First-principles data

Within r2SCAN+rVV10, the reaction Ga(Me2amd)3* → Ga vacancy + Ga(Me2amd)3(g) (Me2amd = N,N'-dimethylacetamidinate) at a top Ga atom (originally bonded to 5 F) on fivefold site of GaF<sub>3</sub>(01-12) (2.01 nm² cell) (remark: not checked against measurements; a state may be metastable) is found to have a desorption energy of the etch product of 4.57 eV. The reaction PbH2* → Pb vacancy + PbH2(g) at a top Pb atom (originally bonded to 7 F) on (111)-oriented β-PbF<sub>2</sub> surface (1.35 nm² cell) was studied in HSE06-D3(BJ)//r2SCAN+rVV10 (remark: not checked against measurements; a state may be metastable; may include a rearrangement of the surface; the vacancy's form may be peculiar to r2SCAN+rVV10), where its desorption energy of the etch product equals 1.97 eV. Within ωB97M-V//r2SCAN+rVV10, the reaction Sn(C2H5)* + 3 F* → Sn vacancy + SnF3(C2H5)(g) at a top Sn atom (originally bonded to 6 F) on SnF<sub>4</sub>(001) surface (1.65 nm² cell) (remark: not checked against measurements) is found to have a desorption energy of the etch product of 4.61 eV. The reaction Co(NH3)2* + 2 Cl* → CoCl2(NH3)2(g) at the added Co atom (originally bonded to 4 Cl) on CoCl<sub>2</sub>(10-14) with an extra CoCl<sub>2</sub> formula unit (1.49 nm² cell) was studied in r2SCAN+rVV10 (remark: not checked against measurements; another spin state is close in energy), where its desorption energy of the etch product equals 1.76 eV. Within r2SCAN+rVV10, the reaction ZrI2* + 2 F* → Zr vacancy + ZrF2I2(g) at a top Zr atom (originally bonded to 6 F) on amorphous-phase ZrF<sub>4</sub> (1.39 nm² cell) (remark: not checked against measurements; one site of one small amorphous model) is found to have a desorption energy of the etch product of 2.45 eV. Within RPBE//r2SCAN+rVV10, the reaction In(tfac)* + 2 F* → In vacancy + InF2(tfac)(g) (tfac = trifluoroacetylacetonate) at a top In atom (originally bonded to 3 O and 3 F) on F-terminated bixbyite In<sub>2</sub>O<sub>3</sub>(111) (3.4 F nm⁻²) (1.78 nm² cell) (remark: not checked against measurements; a state may be metastable) is found to have a desorption energy of the etch product of 2.47 eV. The reaction Al(PEt3)* + 3 F* → AlF3(PEt3)(g) at the added Al atom (originally bonded to 5 F) on α-AlF<sub>3</sub>(01-12) + 1 AlF<sub>3</sub> (1.92 nm² cell) was studied in HSE06-D3(BJ)//r2SCAN+rVV10 (remark: not checked against measurements; a state may be metastable), where its desorption energy of the etch product equals 2.60 eV. Within ωB97M-V//r2SCAN+rVV10, the reaction Sn(OCH3)4* → Sn vacancy + Sn(OCH3)4(g) at a top Sn atom (originally bonded to 5 O and 1 F) on fluorinated rutile SnO2(110), with 9.3 F per nm² (1.29 nm² cell) (remark: not checked against measurements; a state may be metastable; sensitive to the slab's thickness) is found to have a desorption energy of the etch product of 3.82 eV. Within HSE06-D3(BJ)//r2SCAN+rVV10, the reaction Hf(tfac)3* + F* → Hf vacancy + HfF(tfac)3(g) (tfac = trifluoroacetylacetonate) at a top Hf atom (originally bonded to 6 F; already out on the surface, 6.3 Å from its lattice site) on fluorinated m-HfO<sub>2</sub>(-111), F areal density 18.3 × 10¹⁴ cm⁻² (in a rebuilt form of the surface, 1.31 nm² cell) (remark: not checked against measurements; a state may be metastable; crowded by its periodic images; the surface has many rebuilt forms, and lower ones may exist; the surface is metastable, as it has a lower form) is found to have a desorption energy of the etch product of 3.18 eV. Within HSE06-D3(BJ)//r2SCAN+rVV10, the reaction Pd(acac)2* → Pd vacancy + Pd(acac)2(g) at a top Pd atom (originally bonded to 4 Cl) on α-PdCl<sub>2</sub>(110) (1.55 nm² cell) (remark: not checked against measurements; a state may be metastable) is found to have a desorption energy of the etch product of 2.72 eV. Within rev-vdW-DF2//r2SCAN+rVV10, the reaction W(CO)6* → W(CO)6(g) at the added W atom (originally bonded to 4 W) on W(110) with one atom added on the surface (1.77 nm² cell) (remark: not checked against measurements; a state may be metastable) is found to have a desorption energy of the etch product of 4.84 eV. Within HSE06-D3(BJ)//r2SCAN+rVV10, the reaction Cu(PMe3)2* + I* → Cu vacancy + CuI(PMe3)2(g) at a top Cu atom (originally bonded to 3 I) on CuI(110) surface (1.52 nm² cell) (remark: not checked against measurements; includes a rearrangement of the surface; the vacancy's form may be peculiar to r2SCAN+rVV10) is found to have a desorption energy of the etch product of 3.58 eV. Within HSE06-D3(BJ)//r2SCAN+rVV10, the reaction HfH4* → Hf vacancy + HfH4(g) at a top Hf atom (originally bonded to 6 F) on amorphous-phase HfF<sub>4</sub> (1.39 nm² cell) (remark: not checked against measurements; includes a rearrangement of the surface; one site of one small amorphous model) is found to have a desorption energy of the etch product of 4.22 eV. Within rev-vdW-DF2//r2SCAN+rVV10, the reaction Sc(CH3COO)3* → Sc vacancy + Sc(CH3COO)3(g) at a top Sc atom (originally bonded to 5 F) on fivefold site of ScF<sub>3</sub>(100) (1.62 nm² cell) (remark: not checked against measurements; a state may be metastable; includes a rearrangement of the surface; the vacancy's form may be peculiar to r2SCAN+rVV10) is found to have a desorption energy of the etch product of 5.09 eV. Within RPBE//r2SCAN+rVV10, the reaction Sr(NMe2)2* → Sr vacancy + Sr(NMe2)2(g) at a top Sr atom (originally bonded to 7 F) on SrF<sub>2</sub>(111) surface (1.29 nm² cell) (remark: not checked against measurements) is found to have a desorption energy of the etch product of 3.10 eV. Within HSE06-D3(BJ)//r2SCAN+rVV10, the reaction Mg(PEt3)* + 2 F* → Mg vacancy + MgF2(PEt3)(g) at a top Mg atom (originally bonded to 5 F) on MgF2(110) (1.58 nm² cell) (remark: not checked against measurements) is found to have a desorption energy of the etch product of 6.45 eV. The reaction Cu(PMe3)* + Cl* → Cu vacancy + CuCl(PMe3)(g) at a top Cu atom (originally bonded to 3 Cl) on CuCl(110) surface (1.60 nm² cell) was studied in rev-vdW-DF2//r2SCAN+rVV10 (remark: not checked against measurements; the whole slab distorted, so it may not be the real surface), where its desorption energy of the etch product equals 1.65 eV. Within ωB97M-V//r2SCAN+rVV10, the reaction Hf(SCH3)4* → Hf vacancy + Hf(SCH3)4(g) at a top Hf atom (originally bonded to 4 O and 3 Cl) on HfO<sub>2</sub>(-111) (monoclinic, chlorinated surface, 9.2 Cl/nm²) (1.31 nm² cell) (remark: not checked against measurements; includes the strain of a crowded layer; may include a rearrangement of the surface) is found to have a desorption energy of the etch product of 3.25 eV. Within r2SCAN+rVV10, the reaction In(NMe3)* + 3 F* → In vacancy + InF3(NMe3)(g) at a top In atom (originally bonded to 6 F) on InF3(01-12) (1.17 nm² cell) (remark: not checked against measurements; a state may be metastable) is found to have a desorption energy of the etch product of 4.50 eV.